First-principles data

Calculations on Janus SSeSn ((0001)-plane biaxial strain: -1.6%) with PBE+D3(BJ) yield a strain along the (0001) plane normal of 1.479 %.